First-principles data

Task: estimate the r2SCAN on r2SCAN+rVV10 geometries result for a surface N atom (bonded to 4 Ta, and to Si of the adsorbate; 0.4 Å above the adsorbate-free surface's top heavy atom) beside reacted SiMe3(NMe2) (split into C3H9Si (on N) and C2H6N (on Ta)) on bare cubic TaN(100), distorted (coverage 0.65 per nm²) (remark: the thin slab distorts; the surface is metastable, as it has a lower form; other products may be lower).
Answer: Bader charge of N (ground state) -1.88 e and Bader charge of N (with the core hole, counting its charge) -1.55 e

Q: What does r2SCAN on r2SCAN+rVV10 geometries give for an N atom (bonded to 2 H and N) of intact adsorbed N2H4 on bare CoSi2(111) slab whose topmost trilayer is Si–Co–Si (adsorbed at a surface density of 0.91 × 10¹⁴ per cm²)?
A: The Bader charge of N (ground state) is -0.76 e, the Bader charge of N (with the core hole, counting its charge) is -0.93 e and the adsorbate's gain of Bader electrons with the core hole (which overstates the charge transfer) is 0.51.

Task: estimate the r²SCAN result for N on O's site next to a vacancy of O in rutile GeO2 (P42/mnm) (charge -1, atom: N with 3 Ge at 1.80 to 1.85 Å, part of the defect).
Answer: Bader charge of N (ground state) -1.58 e

Task: estimate the r²SCAN result for the N(O)-v(O) complex in sinoite (N2OSi2) (net charge -1 e).
Answer: Bader charge of N (mean over 2 atoms 3.5 Å from the defect's centre) -2.30 e, Bader charge of Si (one atom 3.7 Å from the defect's centre) 3.12 e, Bader charge of N (mean over 2 atoms 3.8 Å from the defect's centre) -2.31 e and Bader charge of O (one atom 3.9 Å from the defect's centre) -1.64 e

Q: What does r²SCAN give for Si on Ga's site next to a vacancy of Ga in wurtzite GaN (P63mc) (charge -2)?
A: The Bader charge of N (one atom 1.2 Å from the defect's centre) is -1.89 e, the Bader charge of N (mean over 2 atoms 2.4 Å from the defect's centre) is -1.85 e, the Bader charge of N (mean over 2 atoms 2.7 Å from the defect's centre) is -1.58 e, the Bader charge of Ga (mean over 4 atoms 2.7 Å from the defect's centre) is 1.62 e, the Bader charge of N (one atom 3.3 Å from the defect's centre) is -1.84 e and the Bader charge of Ga (mean over 2 atoms 3.5 Å from the defect's centre) is 1.62 e.

Q: What does r²SCAN give for N on C's site at the coherent twin boundary on (111) in SiC (F-43m) (a rotation twin, charge +1)?
A: The Bader charge of N (on the site nearest the fault plane) is -2.38 e, the distance from N to its nearest atom (on the site nearest the fault plane) is 1.911 Å, the Bader charge of N (far from the fault) is -2.38 e and the distance from N to its nearest atom (far from the fault) is 1.911 Å.

Task: estimate the r2SCAN on r2SCAN+rVV10 geometries result for an N atom (in C6H18HfN3; bonded to 2 C and Hf, and to Ga of the surface) of the adsorbed product of the step O-H* + Hf(NMe2)4 → O-Hf(NMe2)3* + HNMe2 on hydroxylated β-Ga2O3(010), with 5.8 terminal OH and 5.8 bridging OH per nm² (coverage 0.73 per nm²) (remark: the product may have lower forms).
Answer: Bader charge of N (ground state) -1.27 e, Bader charge of N (with the core hole, counting its charge) -1.21 e and adsorbate's gain of Bader electrons with the core hole (which overstates the charge transfer) 0.27

Q: What does r²SCAN give for an Au(i) center in beta-N4Si3 (charge +1, atom: N with 3 Si at 1.77 to 1.78 Å and 1 Au at 2.37 Å, 2.4 Å from the defect)?
A: The Bader charge of N (ground state) is -2.20 e and the change in the Bader charge of N (from the perfect crystal) is 0.11 e.

Q: What does r2SCAN on r2SCAN+rVV10 geometries give for a surface N atom (bonded to 2 H and Al, and to Al of the adsorbate; donating 2 H bonds to N; level with the adsorbate-free surface's top heavy atom) beside the adsorbed product of the step N-AlMe(OiPr)* + NH3 → N-Al(NH2)(OiPr)* + CH4 (earlier: AlMe2(OiPr) monomer binds at N-H and loses Me as CH4) on AlN(10-10) with one NH2 adsorbed at each top-layer Al site and one H at each top-layer N site (adsorbed at a surface density of 1.08 × 10¹⁴ per cm²) (remark: the product may have lower forms)?
A: The Bader charge of N (ground state) is -1.75 e and the Bader charge of N (with the core hole, counting its charge) is -1.49 e.

Task: estimate the r2SCAN on r2SCAN+rVV10 geometries result for a surface N atom (bonded to 3 H and Hf; donating 2 H bonds to O; 0.9 Å above the adsorbate-free surface's top heavy atom) beside reacted acetic acid (split into C2H3O2 (on Hf) and H (on N)) on aminated monoclinic HfO2(001) (bridging NH2: 3.8 nm⁻², bridging OH: 3.8 nm⁻²) (adsorbed at a surface density of 0.95 × 10¹⁴ per cm²) (remark: the surface is metastable, as it has a lower form; other products may be lower).
Answer: Bader charge of N (ground state) -1.31 e and Bader charge of N (with the core hole, counting its charge) -1.35 e

Task: estimate the r²SCAN result for the C(N)-O(N) complex in cubic BN (net charge 0 e).
Answer: Bader charge of N (mean over 4 atoms 3.4 Å from the defect's centre) -2.20 e, Bader charge of N (one atom 3.8 Å from the defect's centre) -2.20 e and Bader charge of N (one atom 3.9 Å from the defect's centre) -2.20 e

Task: estimate the r2SCAN (VASP) result for N interstitial at the (111) intrinsic stacking fault in Au (Fm-3m, No. 225).
Answer: Bader charge of N (on the lowest site in the fault) -0.7 e, shortest N-Au distance (on the lowest site in the fault) 2.070 Å, Bader charge of N (far from the fault) -0.7 e, shortest N-Au distance (far from the fault) 2.071 Å and relaxation volume (far from the fault) 13.8 Å³

Task: estimate the r2SCAN on r2SCAN+rVV10 geometries result for an N atom (in a molecule with no bond to the surface; bonded to 2 C and Si; accepting an H bond from O) of intact adsorbed SiMe3(NMe2) on non-crystalline InGaZnO4 carrying 6.9 OH per nm² of surface (adsorbed at a surface density of 0.86 × 10¹⁴ per cm²) (remark: one small patch, and a learned potential made the glass; the surface is metastable, as it has a lower form).
Answer: Bader charge of N (ground state) -1.50 e, Bader charge of N (with the core hole, counting its charge) -1.32 e and adsorbate's gain of Bader electrons with the core hole (which overstates the charge transfer) 0.12

Q: What does r2SCAN on r2SCAN+rVV10 geometries give for an N atom (in C10H24MoN3; bonded to C and Mo; accepting an H bond from O; one of 2 alike) of the adsorbed product of the step O-H* + Mo(NtBu)2(NMe2)2 → O-Mo(NtBu)2(NMe2)* + HNMe2 on hydroxylated α-Al2O3(0001) surface with 15.3 bridging OH groups per nm² (adsorbed at a surface density of 0.73 × 10¹⁴ per cm²) (remark: the product may have lower forms)?
A: The Bader charge of N (ground state) is -1.16 e, the Bader charge of N (with the core hole, counting its charge) is -1.09 e, the adsorbate's gain of Bader electrons with the core hole (which overstates the charge transfer) is 0.22 and the range of the initial-state N 1s shifts over the like atoms (highest less lowest) is 0.11 eV.

Q: What does r2SCAN on r2SCAN+rVV10 geometries give for an N atom (in C12H33N4Ti; bonded to 2 C and Ti; N-C 1.45 to 1.46 Å, N-Ti 1.90 Å; one of 2 alike) of reacted Ti(NEtMe)4 (turned into C12H33N4Ti (with H from the slab, on O)) on hydroxylated α-cristobalite SiO2(101) (single silanols, 4.9 OH/nm²) (adsorbed at a surface density of 0.61 × 10¹⁴ per cm²) (remark: other products may be lower)?
A: The Bader charge of N (ground state) is -1.21 e, the Bader charge of N (with the core hole, counting its charge) is -1.18 e, the adsorbate's gain of Bader electrons with the core hole (which overstates the charge transfer) is 0.10 and the range of the initial-state N 1s shifts over the like atoms (highest less lowest) is 0.10 eV.

Task: estimate the r2SCAN on r2SCAN+rVV10 geometries result for an N atom (bonded to H and 2 Si) of intact adsorbed SiMe3(NHSiMe3) on bare Rh(111) (coverage 1.01 per nm²) (remark: at best metastable, as a reacted form is lower).
Answer: Bader charge of N (ground state) -1.97 e, Bader charge of N (with the core hole, counting its charge) -1.59 e and adsorbate's gain of Bader electrons with the core hole (which overstates the charge transfer) 0.36